Calculated properties

- AlGeO5Y (Pbam), +4.5% biaxial strain in the (010) plane: DFT (r2SCAN) (remark: doubtful) hole conductivity effective mass (directional harmonic mean) 3.509 mₑ
- Al2AsInSb2 (Cm): DFT (r2SCAN) (remark: doubtful) hole conductivity effective mass (directional harmonic mean) 0.173 mₑ